Computed values

With r²SCAN, we obtain for KCdAs (space group Pnma) a shear modulus of 23 GPa and a Young's modulus of 58 GPa.

Calculations on MnCo₂Pt (space group Fm-3m) with r²SCAN yield a shear modulus of 68 GPa and a Young's modulus of 181 GPa.

With GGA-PBEsol, we obtain for LaNb₃Te₃O₁₈ (space group P-3m1) a shear modulus of 87.6 GPa and a Young's modulus of 205 GPa.

Calculations on Ti3B4C (space group P63/mmc) with r²SCAN yield a shear modulus of 245.9 GPa and a Young's modulus of 559 GPa.

Calculations on BaCuRuO₅ (space group P4₂/mmc) with r²SCAN yield a shear modulus of 42 GPa and a Young's modulus of 110 GPa.

Calculations on Fe₄Be₂₁B₃ (space group R-3m) with r²SCAN yield a shear modulus of 160 GPa and a Young's modulus of 359 GPa.

With r²SCAN, we obtain for Th₂C₂Sb (space group C2/c) a shear modulus of 44 GPa and a Young's modulus of 113 GPa.

With r²SCAN, we obtain for YAsO₄ (space group Cmcm) a shear modulus of 35 GPa and a Young's modulus of 89 GPa.

With r²SCAN, we obtain for ScAlO₃ perovskite a shear modulus of 132 GPa and a Young's modulus of 331 GPa. Measurements on ScAlO3 (Pnma) find a shear modulus of 140 GPa (perovskite, isotropic aggregate).

With r²SCAN, we obtain for Os₂Si (space group P6₃/mmc) a shear modulus of 155 GPa and a Young's modulus of 401 GPa.

Calculations on LiAc₂AgAs₂Te (space group R3m) with r²SCAN+rVV10 yield a shear modulus of 28 GPa and a Young's modulus of 71.6 GPa.

With r²SCAN+U, we obtain for Mg₃NiO₄ (space group Pm-3m) a shear modulus of 129 GPa and a Young's modulus of 310 GPa.

Calculations on CsInO2 (space group I-42d) with r²SCAN yield a shear modulus of 18 GPa and a Young's modulus of 48 GPa.

Calculations on KW4O12 (space group Im-3m) with r²SCAN yield a shear modulus of 143.1 GPa and a Young's modulus of 360 GPa.

Calculations on TiP₂S₆ (space group Fdd2) with r²SCAN yield a shear modulus of 7 GPa and a Young's modulus of 18 GPa.

With r²SCAN+rVV10, we obtain for In₃Te₄Br (space group Cm) a shear modulus of 10 GPa and a Young's modulus of 27 GPa.

With r²SCAN, we obtain for KCo₂Ge₂ (space group I4/mmm) a shear modulus of 26 GPa and a Young's modulus of 51 GPa.

With r²SCAN, we obtain for Ti3Mn3O (space group Fd-3m) a shear modulus of 107 GPa and a Young's modulus of 252 GPa.

With r²SCAN+U, we obtain for Li₃Fe₂O₅ (space group P-1) a shear modulus of 87 GPa and a Young's modulus of 210 GPa.

Calculations on LaYIn₂ (space group Fm-3m) with r²SCAN yield a shear modulus of 25 GPa and a Young's modulus of 65 GPa.

With r²SCAN, we obtain for LaBiFe₂O₆ (space group Pmc2₁) a shear modulus of 73 GPa and a Young's modulus of 192 GPa.

With r²SCAN, we obtain for Ba₃SnO (space group Cmcm) a shear modulus of 16 GPa and a Young's modulus of 41 GPa.

Calculations on BaClF₅ (space group P2₁/m) with r²SCAN yield a shear modulus of 13 GPa and a Young's modulus of 34 GPa.

With GGA-PBEsol, we obtain for Nb₅As₄ (space group I4/m) a shear modulus of 72 GPa and a Young's modulus of 180 GPa.